HSE06 predicts that a Si–Sr defect pair (Si$_{Zr}$–Sr$_{Zr}$) in monoclinic ZrO$_{2}$ (charge -1, spin 1/2, about C1 symmetry, nucleus: Sr with 8 O at 2.27 to 3.05 Å, part of the defect, 4.59 Å from the atom with the most spin) (remark: this charge is never the stable one) has a f-orbital spin population in the atom's PAW sphere of 0.001 electrons.
DD-PBE0 on HSE06 geometries gives As on In's site in zinc-blende InP in F-43m (charge +1, spin 1/2, about Td symmetry, nucleus: P with 1 As at 2.47 Å and 3 In at 2.60 Å, with the most spin, mean of 4 alike) a Voronoi atomic spin population ρ of 0.166 electrons.
HSE06 ΔSCF on r²SCAN+rVV10 geometries predicts that a C atom (bonded to H and 2 C) of intact adsorbed acetylacetone (enol) on clean In$_{0.5}$Ga$_{0.5}$As(110) (surface coverage 0.69 nm⁻²) (remark: its lab check passed, but had no case like this; the alloy is an ordered stand-in; less sure, as electrons probably drifted into a level that the hole pulls down) has a BE(C 1s) relative to E$_{vac}$ of the surface prior to adsorption (single-line experimental calibration) of 290.02 eV.
RPBE//rev-vdW-DF2 predicts that the reaction Al(C2H5)2Cl* → Al(C2H5)2* + Cl* on Al/Ru-terminated RuAl(110) (remark: this method puts whole depositions too far uphill) has an energy change of the surface reaction, each species adsorbed on its own of -0.05 eV.
r2SCAN predicts that Li on Ga's site next to interstitial H in β-Ga2O3 in C2/m (on the Ga site with 4 O neighbours at a mean 1.84 Å, net spin 2 μB at charge +1 and 1 μB at charge 0) (remark: the host also self-traps holes; such energies were too low in their lab check) has a Franck-Condon photoionization energy for hole release from charge +1 of 1.16 eV.
RPBE predicts that a pristine Si-O bond near the interface of HfO$_{2}$/SiO$_{2}$ on Si-lattice-strained Si$_{0.75}$Ge$_{0.25}$(001) (1.7 Å into the amorphous SiO2 from interface 1, the upper (001) face of Si0.75Ge0.25 against SiO2, total charge 0, reaction: among the atoms of Si-O + H2, a step that breaks Hf-H and H-H and forms O-H and Si-H) (remark: one path at one site in one model; a more direct path may be much lower; not checked against measurements) has a relative energy of the transition state (zero: separated neutral site and H$_{2}$ gas molecule) of 2.89 eV.
r2SCAN gives an O atom (bonded to 3 In and 1 Ga; 2.79 Å from the defect) at an O vacancy holding one H (charge +1; as H on metal; the missing O was bonded to 3 In and 1 Ga; nearest metals In at 2.0 Å, In at 2.4 Å, Ga at 2.5 Å, In at 2.6 Å and In at 2.8 Å) in amorphous indium gallium oxide with an atomic In:Ga ratio of 3:1 (remark: such values missed their lab check; a learned potential made the glass; includes a lasting rearrangement of the glass; the sign means little, as η is near 1) a NQCC C_Q for ¹⁷O of 2.96 MHz and an EFG asymmetry parameter η of 0.96.
r²SCAN on HSE06 geometries gives Al-site Ni (Ni$_{Al}$) in sapphire (Al$_{2}$O$_{3}$) (charge -1, spin 1, about C3 symmetry, nucleus: Al with 6 O at 1.82 to 1.98 Å, 3.52 Å from the atom with the most spin, mean of 3 alike) a ²⁷Al nuclear quadrupole coupling constant (NQCC) of -3.34 MHz and a Voronoi atomic spin population ρ of 0.002 electrons.
r2SCAN gives interstitial Cr (Cr$_{i}$) diffusion in Ta in Im$\bar{3}$m (remark: this method missed its lab check) a highest saddle-point energy relative to the substitutional solute of 3.44 eV.
DD-PBE0 on HSE06 geometries predicts that a Be–P defect pair (Be$_{Ga}$–P$_{N}$) in hexagonal GaN (charge 0, spin 1/2, about Cs symmetry, nucleus: N with 1 Be at 1.74 Å and 3 Ga at 1.94 to 1.97 Å, 3.02 Å from the atom with the most spin) (remark: the sign means little, as η is near 1) has a ¹⁴N nuclear quadrupole coupling constant of -0.84 MHz.
TASK on r²SCAN+rVV10 geometries gives 2H-MoS2 (P63/mmc) with P on 1.56% of the S sites (5.8×10²⁰ cm⁻³) (bulk layered crystal, periodic array of neutral dopants, at the undoped r2SCAN+rVV10 lattice, no spin-orbit coupling) (remark: the same calculation in HSE06 missed its lab check) an optical effective mass of the valence-band holes of 0.865 mₑ and an intraband plasma frequency of 0.959 eV.
HSE06 gives three-coordinate B bonded to three Si atoms in place of a dangling-bond Si near the HfSiO$_{4}$/Si(001) boundary (depth 0.6 Å in the Si, lower (001) face against HfSiO$_{4}$, interface 2) (remark: one site in one model; this method missed its lab check) an ε(0/-1) − E$_{VBM}$, Si of 1.04 eV.
PBEsol gives Mo$_{72}$Si$_{18}$N$_{10}$ in the amorphous state (rapidly cooled from the liquid state) (remark: a learned potential made the glass) a DOS(E$_{F}$) of 0.68 states/(eV atom).
LAK on r²SCAN geometries gives a Zn atom (bonded to 4 O; 3.90 Å from the defect) at an O vacancy (charge +2; the missing O was bonded to 2 Ga and 1 Zn; nearest metals Ga at 2.0 Å, Ga at 2.4 Å, Zn at 2.7 Å, Ga at 3.5 Å and Ga at 3.7 Å) in amorphous gallium zinc oxide with an atomic Ga:Zn ratio of 1:1 (remark: such values missed their lab check; a learned potential made the glass) a QCC C_Q for Zn-67 of 5.1 MHz.
r²SCAN+rVV10//rev-vdW-DF2 gives CH$_{3}$CH(CH$_{3}$)OH* → CH$_{3}$CH(CH$_{3}$)O* + H* on Ru(0001) precovered with 2.9 PF$_{3}$/nm² (slab area 1.02 × 10⁻¹⁴ cm² per cell) (remark: the same calculation in rev-vdW-DF2 missed its lab check on clean surfaces' barriers) an activation energy from the adsorbed reactant of 0.83 eV and a change in apparent activation energy relative to the clean surface, both measured from the gas phase of -0.05 eV.
HSE06 predicts that polar orthorhombic (space group No. 29) HfO$_{2}$ co-substituted with Al (6.25% of cation sites) and Gd (6.25% of cation sites) plus compensating O-site vacancies (3.12% of O sites) (fully relaxed, single Hf$_{28}$Al$_{2}$Gd$_{2}$O$_{62}$ SQS) (remark: not checked against measurements; the polar phase is strongly distorted) has an a-axis length of 5.224 angstrom, a lattice parameter b of 5.069 angstrom and a c-axis length of 5.073 angstrom.
HSE06 ΔSCF on r²SCAN geometries predicts that an Al–Cl defect pair (Al$_{Si}$–Cl$_{C}$) in 4H-SiC in P6$_{3}$mc (4H polytype, charge 0, on the Si site with 4 C at 1.89 to 1.90 Å and the C site with 4 Si at 1.88 to 1.90 Å, atom: Al with 3 C at 1.91 Å and 1 Cl at 2.28 Å, part of the defect) (remark: such values missed their lab check, which had only other elements) has an Al 2p core-level binding energy shift relative to substitutional Al on the Si site in charge state -1 of 1.39 eV.
HSE06-D3(BJ)//r²SCAN+rVV10 with a ωB97M-V cluster correction gives the reaction N-Si(SiCl3)(NH2)2* + NH3 → N-Si(NH2)3* + SiHCl3 (co-reactant's ligand exchange; following N-H* + Si2Cl6 → N-Si(SiCl3)Cl2* + HCl and then N-Si(SiCl3)Cl2* + NH3 → N-Si(SiCl3)Cl(NH2)* + HCl and then N-Si(SiCl3)Cl(NH2)* + NH3 → N-Si(SiCl3)(NH2)2* + HCl; the grafted Si is bonded to one NH of the surface; SiCl3 = trichlorosilyl) on β-phase Si$_{3}$N$_{4}$(0001) at coverages of 6.0 NH$_{2}$ nm⁻² and 6.0 NH nm⁻² (simulation box cross-sectional area: 1.50 nm2) (remark: r2SCAN+rVV10 missed its lab check on barriers) an activation energy E$_{a}$ measured from the adsorbed state of 0.63 eV, an E$_{TS}$ relative to the separated reactants of 0.24 eV, an activation barrier for the reverse reaction, starting from the adsorbed products of 1.28 eV and an overall E$_{a}$ (max. rise from any state to a later state, incl. desorption) of 0.68 eV.
r2SCAN predicts that an ordered alloy with Se on 1 of 16 Si sites in Si in Fd-3m (neutral Si15Se cell of symmetry R3m, in shear on (111) along [11-2], other stresses relaxed) (remark: the cell distorts with no load, and only one orientation of that was followed; a metastable form, as the cell has a lower one with no load) has a relative volume change at 1.4% shear strain of 0.0 %, a relative volume change at 3.5% shear strain of 0.0 %, a relative volume change at 7% shear strain of -0.1 %, a relative volume change at 8.8% shear strain of -0.1 %, a relative volume change at 10.5% shear strain of -0.2 % and a relative volume change at 11.4% shear strain of -0.3 %.
optB88-vdW//rev-vdW-DF2 gives WO$_{2}$Cl$_{2}$(gas) + 2 NH$_{3}$(gas) → W(solid) + N$_{2}$(gas) + 2 HCl(gas) + 2 H$_{2}$O(gas) (remark: this method missed its lab check, putting depositions too far uphill) a reaction energy (electronic) of 2.70 eV, a Gibbs free energy change at 200 °C for gaseous reactants and products each at 1 bar of 1.22 eV, a Gibbs free energy change at 300 °C for gaseous reactants and products each at 1 bar of 0.96 eV and a Gibbs free energy change at 400 °C for gaseous reactants and products each at 1 bar of 0.70 eV.
DD-r²SCAN predicts that Zn-site As (As$_{Zn}$) in zincite (ZnO) (spin-polarized, total moment 1 μB at charge state +2 and 0 μB at charge state +1) (remark: one charge is never the lowest (negative U); one vibration describes it poorly; such values missed their lab check) has a Huang–Rhys S of the final charge state +2 after a vertical transition at the geometry of charge state +1 of 31, an effective vibrational quantum ħΩ at charge +2 along the generalized coordinate Q between charge states +2 and +1 of 43 meV, a Huang–Rhys S of the final charge state +1 after a vertical transition at the geometry of charge state +2 of 46 and an effective vibrational quantum ħΩ at charge +1 along the generalized coordinate Q between charge states +2 and +1 of 30 meV.
r2SCAN gives an H atom (of a hydroxyl; nearest O at 1.002 and 1.65 Å; its O has Ga at 1.83 Å (which has 4 O), Zn at 1.97 Å (5 O)) at interstitial H (charge -1; as a hydroxyl; nearest metals Ga at 2.4 Å, Zn at 2.4 Å, In at 2.5 Å, In at 2.8 Å and Ga at 3.3 Å) in InGaZnO$_{4}$ (amorphous, quench rate = 3 K/ps) (remark: such values missed their lab check, which had only other elements; a learned potential made the glass; it may ionize in a larger cell; metals trap two of the electrons, and in HSE06 such forms are almost never as stable as charge +1; includes a lasting rearrangement of the glass) a ²H quadrupolar coupling constant (C_Q) of 0.184 MHz and an EFG asymmetry parameter η of 0.13.
G0W0@ωB97X-D3(BJ)//ωB97X-D3(BJ) predicts that gaseous SiF3(Me-amd) (name: (N,N'-dimethylacetamidinato)trifluorosilane) has a vertical ionization energy from occupied level 13 (counted from the HOMO, degenerate levels as one) of 15.9 eV, a vertical ionization energy from occupied level 14 (counted from the HOMO, degenerate levels as one) of 16.3 eV, a vertical ionization energy from occupied level 15 (counted from the HOMO, degenerate levels as one) of 16.7 eV, a vertical ionization energy from occupied level 16 (counted from the HOMO, degenerate levels as one) of 16.8 eV, a vertical ionization energy from occupied level 17 (counted from the HOMO, degenerate levels as one) of 17.6 eV and a vertical ionization energy from occupied level 18 (counted from the HOMO, degenerate levels as one) of 17.6 eV.
LAK on r²SCAN geometries predicts that an In atom (bonded to 5 O at 2.06 to 2.24 Å) in amorphous indium zinc oxide with an atomic In:Zn ratio of 1:1 (defect-free quenched configuration #7) (remark: such values missed their lab check, which had only other elements; a learned potential made the glass) has a ¹¹⁵In quadrupolar coupling constant C_Q of 231 MHz.
HSE06-D3(BJ)//r²SCAN+rVV10 with a ωB97M-V cluster correction predicts that the etch step (*O)2SiF2 + Cl(g) → (*O)SiClF2 + *O• (Cl• breaking the Si-O back bond, from the Si side) on F-decorated α-quartz SiO$_{2}$(0001), 9.7 F per nm² (periodic surface cell, 1.44 nm² in area) (remark: r2SCAN+rVV10 missed its lab check on barriers; semilocal DFT tends to lower or remove radicals' barriers; without the halogen atom's spin-orbit coupling) has a TS energy relative to separated reactants of 1.60 eV.
RPBE gives an isolated Pd adatom on Cu(110) (remark: the same calculation in r2SCAN+rVV10 missed its lab check on metal adatoms) an adsorption energy relative to the free atom (negative = bound) of -3.181 eV.
r2SCAN gives substitutional Cu on Ta sites at the (11$\bar{2}$1) twin boundary of WC-type TaN (one impurity atom per 0.66 nm²) (remark: not checked against measurements; the host has moments that may be an artifact) a Rice-Wang change in work of separation per solute atom, solute at its most stable site on either fracture surface (negative if embrittling) of -3.14 eV, a ΔW$_{sep}$ (solute at its lowest-energy fracture-surface site) of -0.76 J m⁻² and an E(solute at its most stable site on either fracture surface) − E(solute substituted in bulk TaN) of -4.65 eV.
r²SCAN+rVV10 gives a gain peak (mostly the symmetric C-H stretch of CH3 bonded to C) in the infrared difference spectrum (after less before, reacting groups only, field normal to the surface, 20 cm-1 line width) of the step ZnEt2 → ZnEt* + Et* on bare Mo(110) (1.1 nm² cell) (remark: not checked against measurements; the product may have lower forms) a height-matched single-line IR intensity gained per simulation cell of 1.8 km/mol.
rev-vdW-DF2 predicts that CH$_{3}$CNCH$_{3}$(ads) on Ni$_{2}$Al$_{3}$(10$\bar{1}$1) with Al termination has a shortest C–Al bond length between adsorbate and surface of 2.02 angstrom, a shortest N–Al bond length between adsorbate and surface of 1.95 angstrom, a d(C–C) in the adsorbate of 1.53 angstrom and a max. C-N bond length (adsorbate) of 1.51 angstrom.
r2SCAN gives a Si–vacancy defect pair (Si$_{In}$–V$_{O}$) in c-In$_{2}$O$_{3}$ (charge +3, C1 symmetry, local vibrational mode: the highest of 4) a mode kinetic energy fraction on the defect Si of 0.43, a KE(O)/KE(mode) for O at 1.66 Å from defect Si (higher ratio of 2 such atoms) of 0.35, a mode kinetic energy fraction on O at 1.66 Å from the defect Si atom (lower value of 2 such neighbors) of 0.19 and a displacement angle θ relative to ⟨110⟩ (defect Si) of 2 degrees.
r²SCAN molecular dynamics gives the recoil ejection of O from the surface of bare amorphous HfO2 (kick along the outward normal to the O atom, which has 3 O-Hf bonds to the surface and lies 1.21 Å below the highest atom, 1.19 nm² cell at 0 K, one trajectory after a recoil of 11.13 eV) (remark: a learned potential made the glass) a force pulling the O atom back toward the surface at 59.83 fs of 0.59 eV/Å and a force pulling the O atom back toward the surface at 77.35 fs of 0.37 eV/Å.
RPBE at r²SCAN's lattice gives an O–vacancy defect pair (O$_{N}$–V$_{Al}$) in 2H-AlN (charge 0, Cs symmetry, atom: the defect's O, with 3 Al as neighbours) (remark: the ground state's spin is unsure) an Einstein frequency along the stiffest axis (all other atoms fixed) of 604 cm⁻¹.